Relaxed structures from a DFT study of an O vacancy near the interface of ZrO2/SiO2 on Si(001)

They can include metastable forms and reference structures, such as a clean host or a free molecule. Learned potentials proposed many of the starting structures, and made any amorphous part.

A periodic cell (H4O129Si122Zr33, charge +2), relaxed in r2SCAN:
288
Lattice="10.8885 0 0 0 10.8885 0 1.0815 -0.3679 38.1182" pbc="T T T"
O 2.956 2.69 0.109
O 8.463 8.112 0.204
Si 4.136 3.814 0.295
Si 2.163 7.051 0.315
Si 9.636 9.24 0.313
Si 4.253 9.409 0.449
Si 1.698 1.705 0.467
Si 7.606 1.771 0.601
Si 9.286 3.55 0.643
Si 7.354 6.986 0.616
Si 0.397 8.103 1.561
Si 2.945 0.038 1.651
Si 8.612 0.002 1.728
Si 5.78 2.765 1.68
Si 3.127 5.441 1.686
Si 5.753 8.208 1.793
Si 0.211 2.751 1.892
Si 8.449 5.366 1.861
Si 4.379 1.372 3.012
Si 9.925 6.778 3.041
Si 1.653 9.509 3.026
Si 1.669 4.159 3.085
Si 4.435 6.789 3.125
Si 7.162 9.574 3.085
Si 9.888 1.28 3.224
Si 7.03 4.09 3.189
Si 5.742 0.023 4.416
Si 3.031 2.737 4.399
Si 3.022 8.169 4.413
Si 8.523 8.156 4.398
Si 8.449 2.69 4.47
Si 0.336 5.476 4.483
Si 5.735 5.458 4.546
Si 0.359 10.815 4.514
Si 1.703 1.364 5.805
Si 7.081 1.358 5.819
Si 4.347 4.077 5.828
Si 9.832 4.08 5.801
Si 1.677 6.839 5.821
Si 7.152 6.828 5.818
Si 4.39 9.532 5.786
Si 9.838 9.49 5.829
Si 8.458 -0.012 7.145
Si 3.046 0.009 7.178
Si 0.307 2.714 7.157
Si 5.728 2.725 7.166
Si 8.482 5.441 7.182
Si 3.01 5.463 7.17
Si 0.303 8.15 7.195
Si 5.76 8.181 7.162
Si 4.4 1.374 8.547
Si 9.806 1.355 8.508
Si 1.649 4.107 8.517
Si 7.085 4.08 8.524
Si 4.387 6.805 8.524
Si 1.66 9.527 8.526
Si 7.117 9.541 8.531
Si 9.829 6.802 8.561
Si 5.776 0.018 9.892
Si 11.142 -0.028 9.861
Si 8.427 2.702 9.878
Si 3.037 2.776 9.864
Si 0.29 5.435 9.907
Si 5.734 5.44 9.894
Si 3.034 8.175 9.885
Si 8.451 8.171 9.905
Si 1.64 1.378 11.105
Si 9.757 4.085 11.22
Si 1.659 6.816 11.243
Si 4.43 9.536 11.225
Si 7.101 1.355 11.313
Si 4.394 4.099 11.301
Si 7.068 6.817 11.253
Si 9.783 9.532 11.298
Si 3.045 0.086 12.434
Si 11.126 2.653 12.456
Si 3.033 5.506 12.63
Si 8.416 5.465 12.605
Si 11.181 8.165 12.61
Si 8.397 -0.043 12.725
Si 5.749 2.722 12.689
Si 5.748 8.179 12.657
Si 1.585 4.041 13.735
Si 1.736 9.606 13.77
Si 4.347 1.313 13.974
Si 9.845 1.33 13.955
Si 9.797 6.819 13.977
Si 7.081 4.126 14.051
Si 4.314 6.917 14.071
Si 7.056 9.485 14.183
Si 2.671 2.512 15.088
Si 11.001 5.181 15.111
Si 0.615 0.183 15.178
Si 8.79 2.981 15.215
Si 5.908 5.765 15.332
Si 3.335 8.766 15.251
Si 5.15 10.395 15.282
Si 8.281 7.853 15.486
O 1.629 1.379 15.654
O 9.912 4.081 15.739
O 7.112 6.761 15.815
H 0.905 5.8 16.199
O 3.071 3.354 16.429
O 8.204 2.218 16.546
O 11.231 10.232 16.572
H 5.431 -0.07 16.687
O 5.153 5.399 16.74
O 2.527 8.628 16.717
O 8.927 8.135 16.989
Si 1.311 9.343 17.536
Si 7.873 2.732 18.033
Si 2.59 3.404 17.964
O 6.472 3.539 17.977
O 10.027 5.937 18.012
O 1.068 3.996 18.119
Si 5.309 4.648 18.142
Si 9.802 7.53 18.213
O 11.248 8.25 18.266
O 2.662 1.919 18.581
O 9.216 3.502 18.569
Si 10.499 4.521 18.649
O 3.82 4.225 18.666
O 1.978 10.255 18.704
O 7.51 1.5 18.995
O 5.91 5.581 19.337
Si 2.041 0.768 19.495
O 9.026 7.756 19.666
O 11.421 1.269 19.886
O 6.635 10.114 20.019
O 10.71 4.785 20.24
Si 7.525 0.572 20.289
O 9.102 0.249 20.567
O 2.904 0.596 20.861
Si 6.289 5.193 20.853
Si 10.397 1.038 21.084
O 7.75 4.598 21.197
Si 9.151 8.013 21.256
Zr 5.902 8.812 21.285
O 5.211 4.138 21.495
O 6.223 6.652 21.586
O 7.019 1.261 21.664
O 10.271 9.019 21.688
Zr 9.684 4.492 21.819
O 3.192 5.761 21.772
O 10.006 2.418 21.927
O 4.062 8.248 22.028
O 7.764 8.551 22.033
O 9.303 6.621 22.143
O 2.742 3.168 22.203
Si 3.822 4.352 22.257
O 1.461 7.677 22.259
O 11.143 0.341 22.363
Si 2.935 7.179 22.481
O 5.342 10.277 22.603
Zr 3.026 1.047 22.762
O 11.223 4.837 23.218
Zr 11.515 9.253 23.193
Zr 7.494 6.611 23.339
O 2.532 9.977 23.374
Zr 6.51 0.886 23.538
O 4.786 1.939 23.619
O 1.561 1.854 23.891
O 3.803 4.546 23.934
Zr 10.375 1.585 23.988
O 8.781 4.887 24.009
O 6.383 5.001 23.957
O 8.35 2.023 24.074
Zr 1.775 3.868 24.244
O 3.248 7.177 24.156
O 5.81 7.599 24.156
Zr 4.386 9.199 24.184
O 10.554 -0.24 24.8
Zr 10.334 6.058 24.791
O 8.618 7.475 24.834
O 11.373 7.875 24.791
O 6.161 10.174 24.94
Zr 7.468 3.638 25.139
Zr 4.948 5.942 25.099
O 3.646 0.339 25.209
O 10.888 3.113 25.347
O 6.496 1.712 25.599
O 1.274 5.503 25.578
Zr 4.438 2.242 25.754
O 2.625 3.081 26.046
O 5.52 4.034 26.109
Zr 2.044 7.345 26.122
O 3.638 8.771 26.127
O 6.588 6.317 26.477
O 8.513 9.81 26.586
O 3.659 6.037 26.672
O 9.648 6.019 26.685
Zr 6.733 -0.159 26.804
Zr 8.197 7.632 26.822
Zr 10.441 10.444 26.855
O 1.387 0.812 26.999
O 1.215 9.159 27.01
Zr 2.974 10.498 27.006
O 7.912 3.778 27.075
O 9.835 1.484 27.16
Zr 0.845 2.763 27.229
O 4.626 0.976 27.472
O 6.39 8.901 27.675
Zr 6.403 4.936 28.021
O 9.895 7.997 28.077
O 1.727 6.855 28.212
O 7.176 1.163 28.315
O 10.302 3.957 28.343
Zr 8.808 2.512 28.547
O 2.119 3.81 28.521
Zr 3.267 5.499 28.622
O 4.775 3.757 28.661
O 7.917 6.233 28.705
Zr 9.844 5.913 28.831
O 5.092 6.462 29.018
O 2.758 9.639 29.014
O 10.531 10.361 29.006
Zr 11.632 8.549 29.097
Zr 5.493 1.909 29.325
O 11.653 1.875 29.531
Zr 5.678 8.388 29.486
O 7.184 3.451 29.576
O 5.315 10.549 29.829
O 3.595 1.528 30.048
O 10.786 7.069 30.321
Zr 2.2 2.947 30.367
O 9.145 1.857 30.48
O 2.735 5.252 30.597
O 7.272 8.339 30.604
Zr 10.734 0.467 30.738
Zr 3.5 10.395 30.674
O 9.394 4.623 30.948
O 11.765 9.406 31.031
O 4.402 8.525 31.123
O 5.705 2.569 31.426
Zr 7.784 3.168 31.579
O 1.763 0.923 31.828
O 11.785 3.711 31.834
Si 10.403 4.486 32.173
Si 7.271 8.389 32.192
O 3.38 3.513 32.291
O 2.15 7.357 32.348
Zr 11.043 7.969 32.276
O 9.555 10.575 32.274
O 7.113 4.933 32.355
Zr 2.235 5.263 32.514
Si 4.695 2.675 32.709
O 8.479 7.361 32.697
O 7.724 1.583 32.771
O 11.049 5.847 32.807
O 7.107 9.843 32.795
O 3.069 9.871 32.831
O 6.112 7.374 32.949
O 4.113 1.174 33.001
Si 8.241 0.113 33.139
Zr 3.884 8.028 33.13
Si 2.623 0.514 33.17
Si 7.334 6.205 33.247
O 9.708 3.588 33.348
O 5.393 3.323 34.019
O 11.012 8.824 34.047
O 3.293 5.919 34.153
O 1.9 0.721 34.559
O 8.325 0.061 34.758
O 7.561 5.873 34.774
Si 10.056 3.399 34.993
O 3.614 8.172 35.088
O 11.607 2.879 35.237
O 3.505 2.535 35.501
O 8.84 2.496 35.495
Si 2.824 6.799 35.512
O 1.226 7.042 35.503
Si 10.936 8.168 35.536
Si 5.146 2.79 35.561
O 9.878 4.87 35.614
O 9.5 7.422 35.578
O 6.246 1.566 35.659
Si 2.006 1.903 35.684
Si 7.85 1.23 35.787
Si 8.765 6.027 35.866
O 5.503 3.789 36.79
O 11.097 9.148 36.821
O 3.092 6.036 36.897
O 1.931 1.226 37.137
O 8.191 0.759 37.272
O 8.023 5.944 37.279
H 10.871 3.577 37.429
H 5.986 9.625 37.363
O 4.269 7.897 38.061

A periodic cell (H4O129Si122Zr33), relaxed in r2SCAN:
288
Lattice="10.8885 0 0 0 10.8885 0 1.0815 -0.3679 38.1182" pbc="T T T"
O 2.874 2.733 0.16
O 8.366 8.154 0.22
Si 4.055 3.857 0.3
Si 9.531 9.288 0.307
Si 1.602 1.748 0.434
Si 2.03 7.03 0.4
Si 4.117 9.385 0.427
Si 7.251 7.006 0.513
Si 7.536 1.816 0.573
Si 9.207 3.597 0.622
Si 2.842 0.057 1.621
Si 0.281 8.141 1.582
Si 8.516 0.041 1.727
Si 5.7 2.788 1.668
Si 3.061 5.46 1.748
Si 8.335 5.403 1.816
Si 5.662 8.212 1.753
Si 0.123 2.782 1.878
Si 4.293 1.383 2.987
Si 9.811 6.799 3.03
Si 1.562 9.538 3.025
Si 1.586 4.166 3.098
Si 4.374 6.816 3.144
Si 7.064 9.589 3.059
Si 9.805 1.312 3.217
Si 6.949 4.117 3.174
Si 5.654 0.037 4.4
Si 2.953 2.742 4.397
Si 2.944 8.198 4.41
Si 8.427 8.179 4.39
Si 0.278 -0.043 4.513
Si 8.37 2.721 4.463
Si 0.241 5.496 4.471
Si 5.67 5.478 4.555
Si 1.629 1.379 5.812
Si 7.002 1.374 5.803
Si 4.274 4.09 5.823
Si 9.756 4.1 5.803
Si 7.081 6.847 5.828
Si 1.595 6.856 5.808
Si 9.757 9.509 5.819
Si 4.313 9.552 5.788
Si 8.382 0.007 7.138
Si 2.974 0.025 7.184
Si 0.236 2.734 7.159
Si 5.657 2.739 7.163
Si 2.933 5.479 7.16
Si 8.414 5.46 7.19
Si 0.228 8.169 7.188
Si 5.685 8.199 7.165
Si 9.736 1.368 8.505
Si 1.582 4.123 8.519
Si 7.019 4.091 8.525
Si 4.316 6.816 8.52
Si 1.591 9.537 8.527
Si 7.049 9.556 8.532
Si 4.334 1.388 8.55
Si 9.765 6.817 8.565
Si 5.713 0.033 9.898
Si 11.076 -0.014 9.86
Si 8.366 2.715 9.882
Si 2.974 2.791 9.867
Si 11.116 5.45 9.914
Si 5.668 5.453 9.893
Si 2.969 8.186 9.886
Si 8.387 8.185 9.908
Si 1.579 1.389 11.107
Si 9.701 4.092 11.229
Si 1.603 6.827 11.25
Si 4.372 9.543 11.228
Si 7.044 1.367 11.319
Si 4.335 4.111 11.306
Si 7.008 6.823 11.256
Si 9.724 9.544 11.301
Si 2.985 0.093 12.435
Si 11.076 2.663 12.469
Si 2.981 5.519 12.639
Si 8.356 5.467 12.613
Si 11.126 8.178 12.613
Si 8.345 -0.032 12.731
Si 5.694 2.735 12.695
Si 5.696 8.188 12.664
Si 1.544 4.047 13.75
Si 1.685 9.614 13.779
Si 4.295 1.317 13.97
Si 9.798 1.333 13.966
Si 9.749 6.822 13.972
Si 7.028 4.126 14.071
Si 4.269 6.923 14.081
Si 7.015 9.489 14.191
Si 2.637 2.521 15.106
Si 10.954 5.189 15.114
Si 0.572 0.188 15.198
Si 8.743 2.974 15.235
Si 3.29 8.774 15.256
Si 5.106 10.404 15.281
Si 5.861 5.771 15.353
Si 8.252 7.853 15.497
O 1.582 1.393 15.651
O 9.861 4.09 15.722
O 7.071 6.771 15.806
H 0.859 5.818 16.194
O 3.066 3.336 16.445
O 8.191 2.2 16.566
O 11.207 10.245 16.594
H 5.381 -0.052 16.681
O 2.493 8.641 16.717
O 5.115 5.423 16.761
O 8.918 8.114 16.985
Si 1.291 9.359 17.566
O 6.488 3.577 17.932
Si 2.595 3.391 17.993
O 10.034 5.928 18.017
Si 7.87 2.74 18.059
O 1.074 3.993 18.11
Si 5.316 4.666 18.166
Si 9.788 7.518 18.23
O 11.23 8.253 18.265
O 9.235 3.492 18.549
O 2.671 1.907 18.605
O 3.832 4.215 18.676
Si 10.511 4.516 18.68
O 1.981 10.262 18.716
O 7.458 1.538 19.031
O 5.933 5.595 19.342
Si 2.071 0.758 19.554
O 9 7.753 19.657
O 0.57 1.259 19.936
O 6.645 10.116 20.025
Si 7.535 0.572 20.31
O 10.744 4.777 20.251
O 9.126 0.256 20.49
O 2.949 0.571 20.894
Si 6.379 5.213 20.855
Si 10.393 1.027 21.106
O 7.831 4.569 21.114
Si 9.198 8.017 21.252
Zr 5.969 8.831 21.355
O 5.302 4.16 21.494
O 6.357 6.677 21.568
O 10.389 8.969 21.588
O 7.083 1.227 21.708
O 3.267 5.753 21.737
O 10.029 2.417 21.926
Zr 9.73 4.479 21.864
O 4.122 8.238 21.959
O 9.331 6.618 22.12
O 7.858 8.611 22.069
O 2.865 3.14 22.202
O 1.532 7.656 22.237
Si 3.908 4.359 22.256
O 11.05 0.285 22.395
Si 3.009 7.171 22.455
O 5.335 10.324 22.635
Zr 3.169 1.023 22.817
O 11.305 4.818 23.205
Zr 0.674 9.217 23.184
Zr 7.587 6.65 23.393
O 2.564 9.954 23.361
Zr 6.587 0.868 23.612
O 4.899 1.975 23.671
O 1.617 1.806 23.818
O 3.866 4.58 23.914
O 6.474 5.025 23.927
Zr 10.431 1.54 24.03
O 8.863 4.877 23.998
O 8.414 2.009 24.081
O 3.336 7.188 24.123
O 5.882 7.631 24.119
Zr 1.857 3.827 24.226
Zr 4.429 9.204 24.212
Zr 10.42 6.02 24.831
O 11.456 7.83 24.765
O 10.621 10.608 24.828
O 8.717 7.458 24.875
O 6.245 10.151 24.962
Zr 7.526 3.629 25.143
Zr 5.029 5.941 25.085
O 3.73 0.316 25.16
O 10.979 3.092 25.329
O 6.591 1.685 25.642
O 1.38 5.465 25.561
Zr 4.54 2.221 25.825
O 2.708 3.026 25.993
O 5.595 4.022 26.047
Zr 2.138 7.306 26.119
O 3.72 8.75 26.122
O 6.686 6.288 26.456
O 3.76 6.009 26.636
O 8.593 9.758 26.63
O 9.775 6 26.713
Zr 6.798 -0.228 26.864
Zr 8.293 7.586 26.899
Zr 10.507 10.424 26.903
O 1.463 0.787 26.981
O 1.28 9.129 26.989
Zr 3.034 10.466 27.006
O 9.906 1.47 27.146
O 7.988 3.758 27.058
Zr 0.922 2.739 27.239
O 4.706 0.893 27.466
O 6.464 8.855 27.726
Zr 6.489 4.924 28.034
O 1.884 6.857 28.167
O 9.977 7.947 28.155
O 7.263 1.125 28.328
O 10.387 3.938 28.33
O 2.228 3.766 28.451
Zr 8.886 2.5 28.558
O 4.882 3.678 28.582
Zr 3.36 5.466 28.639
O 8.024 6.182 28.687
Zr 9.967 5.885 28.912
O 5.189 6.412 29.013
O 2.866 9.631 28.968
O 10.603 10.333 29.023
Zr 0.868 8.521 29.106
Zr 5.575 1.86 29.36
O 0.836 1.871 29.483
O 7.265 3.431 29.577
Zr 5.733 8.367 29.584
O 5.383 10.552 29.87
O 3.661 1.515 30.027
Zr 2.274 2.954 30.348
O 11.131 6.967 30.269
O 9.24 1.878 30.474
O 2.836 5.119 30.54
O 7.331 8.166 30.587
Zr 3.525 10.376 30.686
Zr 10.828 0.485 30.753
O 9.477 4.69 30.885
O 1.07 9.428 31.003
O 4.416 8.556 31.15
O 5.753 2.563 31.42
Zr 7.846 3.174 31.603
O 1.853 0.977 31.798
O 0.94 3.706 31.803
Si 10.47 4.538 32.127
O 9.323 7.915 32.219
Si 7.744 8.146 32.169
O 3.424 3.432 32.274
O 7.13 4.882 32.325
Zr 11.246 7.981 32.319
O 9.75 -0.079 32.386
O 2.387 7.199 32.449
Zr 2.333 5.171 32.599
O 7.682 1.511 32.717
Si 4.762 2.657 32.709
O 7.372 9.648 32.735
O 11.152 5.839 32.808
O 3.069 9.919 32.882
Si 8.299 0.071 33.111
O 4.191 1.169 33.069
Si 6.78 6.229 33.144
Si 2.666 0.568 33.168
O 5.169 6.493 33.162
Zr 3.942 8.062 33.235
O 9.704 3.6 33.253
O 5.392 3.356 34.035
O 11.299 8.766 34.155
O 1.872 0.836 34.513
O 2.564 5.27 34.559
O 7.374 6.024 34.652
O 8.264 0.076 34.752
Si 9.973 3.474 34.912
O 3.366 7.701 35.104
O 11.504 2.939 35.259
O 8.768 2.551 35.428
O 3.472 2.57 35.539
O 9.707 4.955 35.481
O 9.355 7.558 35.474
Si 1.94 1.998 35.649
Si 5.102 2.83 35.561
Si 10.858 8.182 35.588
Si 7.806 1.27 35.737
O 6.193 1.601 35.691
Si 8.602 6.143 35.683
Si 2.473 6.457 35.66
O 11.841 6.944 35.93
O 5.444 3.82 36.816
O 10.941 9.245 36.841
O 1.849 1.304 37.112
O 2.889 5.857 37.113
O 8.162 0.822 37.241
O 7.939 6.034 37.162
H 5.837 9.586 37.327
H 10.777 3.653 37.413
O 4.126 7.867 38.08

A periodic cell (H4O129Si122Zr33), relaxed in r2SCAN:
288
Lattice="10.8885 0 0 0 10.8885 0 1.0815 -0.3679 38.1182" pbc="T T T"
O 2.87 2.724 0.161
O 8.355 8.134 0.224
Si 4.048 3.851 0.302
Si 9.515 9.272 0.304
Si 1.606 1.728 0.435
Si 2.035 7.031 0.391
Si 4.122 9.383 0.432
Si 7.24 6.985 0.507
Si 7.535 1.797 0.58
Si 9.208 3.577 0.622
Si 2.846 0.047 1.63
Si 0.277 8.13 1.573
Si 8.513 0.024 1.735
Si 5.697 2.778 1.666
Si 3.055 5.455 1.746
Si 8.334 5.387 1.81
Si 5.659 8.195 1.755
Si 0.123 2.763 1.877
Si 4.293 1.376 2.992
Si 9.808 6.787 3.023
Si 1.558 9.525 3.022
Si 1.582 4.155 3.095
Si 4.37 6.804 3.147
Si 7.058 9.574 3.063
Si 9.805 1.297 3.22
Si 6.949 4.104 3.172
Si 5.651 0.026 4.403
Si 2.95 2.734 4.398
Si 2.939 8.186 4.411
Si 8.425 8.165 4.389
Si 8.368 2.708 4.463
Si 0.236 5.485 4.468
Si 0.278 10.832 4.514
Si 5.668 5.464 4.553
Si 1.626 1.369 5.811
Si 7 1.363 5.805
Si 4.271 4.08 5.824
Si 9.752 4.09 5.803
Si 1.59 6.844 5.808
Si 7.078 6.835 5.827
Si 4.308 9.542 5.788
Si 9.754 9.496 5.819
Si 8.38 -0.005 7.139
Si 2.97 0.015 7.185
Si 0.232 2.724 7.158
Si 5.654 2.728 7.164
Si 8.411 5.449 7.19
Si 2.929 5.469 7.161
Si 0.224 8.157 7.189
Si 5.682 8.188 7.164
Si 9.733 1.359 8.505
Si 1.578 4.113 8.52
Si 7.015 4.082 8.526
Si 4.312 6.807 8.521
Si 1.587 9.527 8.528
Si 7.045 9.545 8.533
Si 4.33 1.378 8.552
Si 9.761 6.807 8.566
Si 5.709 0.023 9.898
Si 11.071 -0.023 9.861
Si 8.362 2.705 9.882
Si 2.969 2.782 9.868
Si 5.663 5.443 9.893
Si 11.113 5.439 9.915
Si 2.965 8.177 9.887
Si 8.383 8.175 9.91
Si 1.574 1.379 11.109
Si 9.697 4.082 11.23
Si 4.367 9.535 11.229
Si 7.04 1.357 11.32
Si 4.331 4.102 11.307
Si 1.598 6.817 11.251
Si 7.003 6.813 11.257
Si 9.72 9.535 11.302
Si 2.98 0.084 12.438
Si 11.071 2.654 12.472
Si 2.976 5.51 12.641
Si 8.351 5.458 12.615
Si 11.121 8.169 12.615
Si 8.34 -0.04 12.732
Si 5.69 2.726 12.696
Si 5.691 8.18 12.665
Si 1.539 4.039 13.752
Si 1.679 9.605 13.781
Si 4.289 1.31 13.972
Si 9.792 1.325 13.969
Si 9.743 6.813 13.973
Si 7.023 4.118 14.072
Si 4.263 6.917 14.083
Si 7.009 9.48 14.192
Si 2.631 2.513 15.109
Si 10.948 5.181 15.116
Si 0.565 0.18 15.2
Si 8.736 2.967 15.238
Si 3.285 8.768 15.26
Si 5.101 10.397 15.282
Si 5.855 5.765 15.354
Si 8.246 7.846 15.499
O 1.577 1.384 15.653
O 9.855 4.082 15.725
O 7.067 6.763 15.809
H 0.851 5.81 16.197
O 3.057 3.328 16.45
O 8.182 2.196 16.571
O 11.2 10.239 16.597
H 5.378 -0.06 16.683
O 2.49 8.639 16.723
O 5.106 5.416 16.76
O 8.912 8.112 16.986
Si 1.286 9.355 17.57
O 6.48 3.574 17.937
Si 2.585 3.388 17.997
O 10.023 5.926 18.022
Si 7.861 2.737 18.063
O 1.064 3.992 18.112
Si 5.306 4.663 18.168
Si 9.781 7.517 18.232
O 11.224 8.248 18.268
O 2.657 1.906 18.614
O 9.226 3.49 18.554
O 3.822 4.213 18.678
Si 10.501 4.515 18.683
O 1.971 10.261 18.722
O 7.448 1.536 19.037
O 5.923 5.595 19.341
Si 2.056 0.756 19.561
O 8.994 7.759 19.659
O 11.441 1.253 19.943
O 6.626 10.12 20.037
Si 7.518 0.575 20.319
O 10.735 4.775 20.254
O 9.107 0.258 20.507
O 2.933 0.573 20.903
Si 6.366 5.217 20.855
Si 10.378 1.029 21.116
O 7.818 4.573 21.12
Si 9.187 8.022 21.255
Zr 5.951 8.835 21.368
O 5.285 4.166 21.494
O 6.343 6.682 21.567
O 10.376 8.975 21.6
O 7.061 1.235 21.715
O 3.25 5.761 21.742
O 10.017 2.421 21.932
Zr 9.719 4.483 21.866
O 4.102 8.245 21.96
O 9.32 6.621 22.119
O 7.845 8.613 22.071
O 2.854 3.145 22.208
Si 3.893 4.367 22.258
O 1.514 7.66 22.252
O 11.035 0.29 22.407
Si 2.992 7.178 22.463
O 5.313 10.332 22.648
Zr 3.158 1.029 22.823
O 11.294 4.821 23.211
Zr 0.659 9.225 23.197
Zr 7.573 6.653 23.391
O 2.55 9.96 23.372
Zr 6.572 0.873 23.619
O 4.885 1.979 23.688
O 1.606 1.812 23.825
O 3.852 4.592 23.915
O 6.457 5.03 23.918
Zr 10.421 1.545 24.042
O 8.851 4.885 24.001
O 8.402 2.011 24.086
O 3.323 7.2 24.133
O 5.868 7.64 24.115
Zr 1.848 3.831 24.233
Zr 4.411 9.213 24.227
Zr 10.413 6.026 24.83
O 11.447 7.838 24.781
O 10.617 10.615 24.841
O 8.715 7.47 24.863
O 6.231 10.154 24.969
Zr 7.514 3.636 25.137
Zr 5.016 5.949 25.082
O 3.712 0.319 25.181
O 10.972 3.099 25.339
O 1.369 5.473 25.57
O 6.581 1.685 25.652
Zr 4.529 2.216 25.847
O 2.701 3.034 25.998
O 5.585 4.028 26.043
Zr 2.121 7.314 26.138
O 3.707 8.755 26.143
O 6.688 6.284 26.43
O 3.747 6.021 26.64
O 8.583 9.778 26.628
O 9.764 6.007 26.711
Zr 6.782 -0.221 26.868
Zr 8.281 7.6 26.879
Zr 10.5 10.43 26.921
O 1.459 0.797 26.99
O 7.991 3.76 27.046
O 1.268 9.133 27.01
Zr 3.017 10.467 27.031
O 9.913 1.48 27.161
Zr 0.915 2.748 27.248
O 4.711 0.873 27.476
O 6.472 8.828 27.694
Zr 6.48 4.91 28.008
O 9.962 7.961 28.147
O 1.864 6.863 28.2
O 7.264 1.131 28.331
O 10.382 3.946 28.351
O 2.234 3.765 28.457
Zr 8.884 2.495 28.576
O 4.884 3.641 28.56
Zr 3.342 5.473 28.641
O 7.995 6.206 28.675
Zr 9.934 5.893 28.901
O 5.199 6.378 28.993
O 2.787 9.67 29.012
O 10.596 10.348 29.037
Zr 11.712 8.531 29.141
Zr 5.591 1.869 29.363
O 0.863 1.878 29.511
O 7.265 3.472 29.565
Zr 5.797 8.309 29.552
O 5.407 10.487 29.837
O 3.695 1.491 30.031
O 11.04 6.971 30.296
Zr 2.317 2.95 30.358
O 9.231 1.882 30.472
O 2.872 5.1 30.543
O 7.405 8.21 30.575
Zr 3.59 10.342 30.684
Zr 10.857 0.51 30.774
O 9.468 4.701 30.93
O 4.421 8.449 31.06
O 0.946 9.384 31.064
O 5.777 2.534 31.422
Zr 7.829 3.317 31.604
O 1.929 0.883 31.8
O 0.962 3.696 31.796
Si 10.501 4.524 32.144
Si 7.689 8.448 32.15
O 3.444 3.395 32.279
O 6.987 4.986 32.286
O 9.168 7.932 32.443
Zr 11.159 7.931 32.354
O 9.855 0.116 32.488
O 2.468 7.189 32.494
O 7.428 10.008 32.479
Zr 2.383 5.175 32.619
Si 4.781 2.619 32.712
O 7.769 1.752 32.83
O 11.181 5.837 32.806
O 3.202 9.836 32.88
O 6.471 7.658 32.972
Si 8.373 0.29 33.112
O 4.239 1.127 33.082
Si 2.732 0.475 33.177
Zr 4.158 7.982 33.165
O 9.732 3.629 33.286
Si 6.267 5.961 33.389
O 5.409 3.322 34.044
O 11.262 8.777 34.147
O 1.925 0.757 34.515
O 2.543 5.201 34.583
O 8.241 0.095 34.734
O 7.341 5.883 34.657
Si 9.995 3.452 34.936
O 3.565 7.575 35.017
O 11.519 2.873 35.253
O 3.48 2.529 35.537
O 8.791 2.535 35.471
O 9.727 4.926 35.526
O 9.37 7.484 35.471
Si 1.956 1.936 35.639
Si 5.102 2.806 35.575
Si 2.548 6.438 35.627
Si 10.852 8.164 35.579
O 6.199 1.591 35.728
Si 8.575 6.085 35.672
Si 7.811 1.266 35.76
O 1.056 7.011 35.884
O 5.431 3.817 36.816
O 10.906 9.225 36.835
O 1.865 1.256 37.11
O 2.926 5.86 37.099
O 7.917 6.018 37.161
O 8.168 0.785 37.253
H 5.848 9.587 37.338
H 10.791 3.624 37.416
O 4.12 7.878 38.075
